* gallium nitride, substitutional Sr impurity at the Ga site (SrGa), charge 0, spin 1/2, about Cs symmetry, nucleus: Ga with 4 N at 1.92 to 1.98 Å, 1.98 Å from the atom with the most spin: PBEsol on HSE06 geometries quadrupole coupling eQVzz/h of ⁶⁹Ga 20.0 MHz, net spin on the atom (in its Voronoi cell) -0.001 electrons
* beta-Ga2O3 (C2/m), Fe on Ga's site next to Li on Ga's site, charge -2, spin 5/2, on the Ga site with 6 O at a mean 2.00 Å and the Ga site with 6 O at a mean 2.00 Å, about C1 symmetry, nucleus: Ga with 4 O at 1.79 to 1.88 Å, 3.23 Å from the atom with the most spin: HSE06 hybrid DFT quadrupole coupling eQVzz/h of ⁶⁹Ga -23.3 MHz, field-gradient asymmetry η 0.58, net spin on the atom (in its Voronoi cell) 0.012 electrons, net s spin on the atom (in its PAW sphere) 0.004 electrons, net p spin on the atom (in its PAW sphere) 0.007 electrons, net d spin on the atom (in its PAW sphere) 0.004 electrons